DyMn2Ge2 (I4/mmm), (100) surface, 7.8 Å film by PBEsol+SOC => calculated band gap 0.0 eV
LaAu2GaSi (P4/nmm), (100) surface, 4.3 Å film by HISS => calculated band gap 0.0 eV
ordered CuGa0.5Al0.5S2 (Fmm2) by revM06 => calculated band gap 4.0 eV
CaCu8As4 (101) surface (I4/m), 7.1 Å film by HSE => calculated band gap 0.0 eV
Fe2Co (11-20) surface (P-6m2), 4.9 Å film by HSEsol => calculated band gap 0.0 eV
Al2Ga3N3As2 (C2) by HSE => calculated band gap 1.9 eV
Y2ZrCo2 (Immm) by vdW-DF-C09 => calculated band gap 0.0 eV
Pd5SnSe2 (I4/mmm) by rev-vdW-DF2 => calculated band gap 0.0 eV
ordered In0.4Ga0.6P0.2As0.8 (010) surface (Imm2), 10.2 Å film by HSE => calculated band gap 1.2 eV
ordered Zr0.5Ti0.5SSe (Cm) by r2SCAN+D3(BJ)-ATM => calculated band gap 0.3 eV
MgCd2O3 (010) surface (Cc), 10.4 Å film by HISS => calculated band gap 3.1 eV
Y3NiIn2Ga3 (P-62m) by BEEF-vdW => calculated band gap 0.0 eV
Ti3Rh6FeCo2 (C2/m) by GGA-PBEsol (remark: not the ground state) => calculated band gap 0.0 eV
YCo2AlC (100) surface (Cmcm), 7.6 Å film by r2SCAN+rVV10 => calculated band gap 0.0 eV
MnPt2Se6 (C2/m), nanosheet, 2 layers by HSE => calculated band gap 0.5 eV
Cu8Sn (110) surface (I4/mmm), 11.0 Å film by HSE => calculated band gap 0.0 eV
ordered Mg0.5Hg0.5Se (110) surface (I-42d), 8.5 Å film by HSE => calculated band gap 2.3 eV
scheelite-type CsTcO4 (I41/a), (001) surface, 13.9 Å film by HSE12s => calculated band gap 5.4 eV
TiMoAl2 (Imm2), (010) surface, 12.6 Å film by r2SCAN+SOC => calculated band gap 0.0 eV
Cu2ZnAl2 (Pmmn) by GGA-PBEsol => calculated band gap 0.0 eV
MgSc3Ir2 (P4/mmm), (110) surface, 4.4 Å film by r²SCAN => calculated band gap 0.0 eV
ordered Mg0.5Hg0.25Zn0.25S (11-20) surface (P3m1), 8.0 Å film by HSEsol => calculated band gap 3.0 eV
AlNbO4 (010) surface (P21212), 7.4 Å film by GW (G0W0 from r2SCAN) => calculated band gap 4.9 eV
SrAuP (11-20) surface (P-6m2), 8.6 Å film by GGA-PBEsol => calculated band gap 0.3 eV